Crystal	Symmetry	Method	Rms displacement at 298 K (Pt, c) [Å]	Rms displacement at 298 K (Pt, perpendicular to c) [Å]	Rms displacement at 298 K (P, c) [Å]	Rms displacement at 298 K (P, perpendicular to c) [Å]	Rms displacement at 298 K (O, c) [Å]	Rms displacement at 298 K (O, perpendicular to c) [Å]
PtP₂O₆F₂	P3̄	r²SCAN+rVV10	0.089	0.061	0.090	0.070	0.124	0.085